At the DFT-PBEsol level, tetragonal In<sub>2</sub>Pt<sub>8</sub>Te in P4/mmm ((001)-plane biaxial strain: -3%) shows a strain component in the direction normal to (001) of 4.330 %.

According to DFT-PBEsol, Ni3Sn2Bi2 in Cm (-3% biaxial strain in the (010) plane, other dimensions held) has an average in-plane stress (tensile positive) of -8.012 GPa.